We ran r2SCAN on FeWSe4 (P2/c) and found that its density of states within about 0.4 eV of the Fermi level is 0.505 states/eV per atom.

We ran OFR2 on Cr2Os (Fd-3m) and found that its density of states within about 0.2 eV of the Fermi level is 0.756 states/eV per atom.

We ran HISS on WC-type molybdenum monocarbide (applied [0001]–[11-20] shear of +3.6%) and found that its density of states within about 0.2 eV of the Fermi level is 0.141 states/eV per atom, its energy relative to the unstrained cell is 12.95 meV/atom and its shear stress is 11.44 GPa.

When Ti2Ni6B (Fm-3m) is calculated with PET-OMat-S (machine-learned potential), the elastic constant C11 is 243.9 GPa, the elastic constant C12 is 153.1 GPa and the elastic constant C44 is -32.78 GPa.

When V4AuAlGe2 (P-6m2) is calculated with PBEsol, the density of states within about 0.2 eV of the Fermi level is 1.032 states/eV per atom.

When ordered Zr0.8Ti0.2Mg (P4/mmm) (+1% (001) biaxial strain) is calculated with r2SCAN+rVV10, the density of states within about 0.2 eV of the Fermi level is 0.612 states/eV per atom.

When BaCaRu2O6 (Pmn21) is calculated with PBEsol, the density of states within about 0.4 eV of the Fermi level is 0.813 states/eV per atom.

We ran PBEsol on Mo2AuSe4 (Fd-3m) (using the Cr2AuSe4 cell parameters) and found that its net moment is 0.25 μB per atom.

When Ti3Nb3Pt2 (R32) is calculated with MS0, the energy of formation is -0.68 eV per atom.

We ran Hartree-Fock on Cs4Te3Se (Pm) and found that its onset of strong absorption (10 per μm) is 7.841 eV, its reflectance at 589 nm is 7.089 %, its refractive index at 589 nm is 1.726, its extinction coefficient at 589 nm is 0.000, its refractive index at 193 nm is 1.952 and its extinction coefficient at 193 nm is 0.000.

We ran r2SCAN on yttrium oxytelluride (I4/mmm) (+1% (110) biaxial strain) (remark: without LO-TO splitting) and found that its top optical phonon is 519 cm⁻¹.

When Ta3Ti3Ir2 (R32) is calculated with PBEsol, the volume is 15.9 Å³ per atom.

When ordered Ga0.875Al0.125S (P3m1) is calculated with vdW-DF2, the volume is 24.1 Å³ per atom.

We ran HSE06 on Na2CdBr4 (Cmmm) and found that its mean electron mass is 0.37 electron masses.

When RuInF6 (R-3m) is calculated with PBEsol (remark: not the ground state), the lowest optical phonon at the zone centre (negative if imaginary) is -31.81 cm⁻¹.

When Sc2FeGa4Sn2 (I4/mmm) is calculated with r2SCAN, the bulk modulus is 87 GPa.